compound; case; functional; remark; bond dissociation energy at 0 K [eV]
B(OH) + O channel of gas-phase BO(OH) dissociation; -; B2GP-PLYP-D3(BJ)//ωB97X-D3(BJ); not checked against measurements; 7.72
the gas-phase dissociation n-C5H12 → nPr + C2H5; parent molecule: pentane; r2SCAN-D4//ωB97X-D3(BJ); not checked against measurements; 3.30
CrOF3 + F channel of gas-phase CrOF4 dissociation; -; ωB97M-V//ωB97X-D3(BJ); "not checked against measurements; the double hybrid and the other functionals disagree"; 1.36
SnI2 + I channel of gas-phase SnI3 dissociation; -; ωB97M-V//ωB97X-D3(BJ); not checked against measurements; 0.96
gas-phase dissociation SnHMe2 → SnMe2 + H; -; CCSD(T)//ωB97X-D3(BJ); not checked against measurements; 1.92
RuCl(NH2) + Cl channel of gas-phase RuCl2(NH2) dissociation; -; B2GP-PLYP-D3(BJ)//ωB97X-D3(BJ); not checked against measurements; 3.18
the gas-phase dissociation PtHMe3 → PtHMe2 + CH3; -; PBE0-D3(BJ)//ωB97X-D3(BJ); not checked against measurements; 1.77
gas-phase dissociation Mg(OH)(OEt) → Mg(OEt) + OH; -; r2SCAN-D4//ωB97X-D3(BJ); not checked against measurements; 4.43
the gas-phase dissociation TaF(NH2) → TaF + NH2; -; r2SCAN-D4//ωB97X-D3(BJ); "not checked against measurements; a ground state's spin is unsure"; 4.74
gas-phase dissociation Mo(PMe3)2 → Mo(PMe3) + PMe3; -; PBE0-D3(BJ)//ωB97X-D3(BJ); "not checked against measurements; a ground state's spin is unsure"; 0.87
gas-phase dissociation InCpMe → InCp + CH3; -; B2GP-PLYP-D3(BJ)//ωB97X-D3(BJ); not checked against measurements; 0.09
gas-phase dissociation Ta(NMe2)3 → Ta(NMe2)2 + NMe2; -; PBE0-D3(BJ)//ωB97X-D3(BJ); not checked against measurements; 3.65
the gas-phase dissociation AlMe2Br → AlMe2 + Br; -; CCSD(T)//ωB97X-D3(BJ); not checked against measurements; 4.57
SiH(AsH3) + H channel of gas-phase SiH2(AsH3) dissociation; -; B2GP-PLYP-D3(BJ)//ωB97X-D3(BJ); not checked against measurements; 3.14
the gas-phase dissociation HfCp2H2 → HfCp2H + H; -; B2GP-PLYP-D3(BJ)//ωB97X-D3(BJ); not checked against measurements; 3.10
Si(OH)3 + F channel of gas-phase SiF(OH)3 dissociation; -; ωB97M-V//ωB97X-D3(BJ); not checked against measurements; 7.06
gas-phase dissociation PdCp(OH) → Pd(OH) + Cp; -; PBE0-D3(BJ)//ωB97X-D3(BJ); "not checked against measurements; a ground state's spin is unsure"; 2.27
the gas-phase dissociation C7F8 → C6F5 + CF3; parent molecule: octafluorotoluene; ωB97M-V//ωB97X-D3(BJ); not checked against measurements; 4.70
gas-phase dissociation Ru(chd)(CO)3 → Ru(CO)3 + chd; chd: 1,3-cyclohexadiene; B2GP-PLYP-D3(BJ)//ωB97X-D3(BJ); not checked against measurements; 3.00
gas-phase dissociation CH2Ph → Ph + CH2; parent molecule: benzyl radical; CCSD(T)//ωB97X-D3(BJ); not checked against measurements; 5.23
gas-phase dissociation Al(O)Me → AlMe + O; -; r2SCAN-D4//ωB97X-D3(BJ); not checked against measurements; 5.43
Rh(OH)2 + O channel of gas-phase RhO(OH)2 dissociation; -; r2SCAN-D4//ωB97X-D3(BJ); not checked against measurements; 4.55
gas-phase dissociation GaMeBr2 → GaMeBr + Br; -; PBE0-D3(BJ)//ωB97X-D3(BJ); not checked against measurements; 3.75
the gas-phase dissociation MgHCl → MgH + Cl; -; ωB97M-V//ωB97X-D3(BJ); not checked against measurements; 4.95
IrO2Cl + Cl channel of gas-phase IrO2Cl2 dissociation; -; B2GP-PLYP-D3(BJ)//ωB97X-D3(BJ); "not checked against measurements; spin-contaminated"; 0.91
gas-phase dissociation BuPO3H2 → CH3CHCH2CH2P(O)(OH)2 + H; parent molecule: butylphosphonic acid; ωB97M-V//ωB97X-D3(BJ); not checked against measurements; 4.17
the gas-phase dissociation FeBr(CO)2 → FeBr(CO) + CO; -; B2GP-PLYP-D3(BJ)//ωB97X-D3(BJ); "not checked against measurements; a ground state's spin is unsure; spin-contaminated"; 0.49
the gas-phase dissociation Mo(iPr)F5 → Mo(iPr)F4 + F; -; ωB97M-V//ωB97X-D3(BJ); not checked against measurements; 3.26
gas-phase dissociation GeMe3(OMe) → GeMe2(OMe) + CH3; -; ωB97M-V//ωB97X-D3(BJ); not checked against measurements; 3.41
OsO + O channel of gas-phase OsO2 dissociation; -; B2GP-PLYP-D3(BJ)//ωB97X-D3(BJ); "not checked against measurements; a ground state's spin is unsure; lacks the spin-orbit correction"; 6.70
gas-phase dissociation SnCp(OH) → Sn(OH) + Cp; -; r2SCAN-D4//ωB97X-D3(BJ); not checked against measurements; 2.61
reaction SiF2(NH3)(g) → SiF2(g) + NH3(g); -; CCSD(T)//ωB97X-D3(BJ); not checked against measurements; 0.62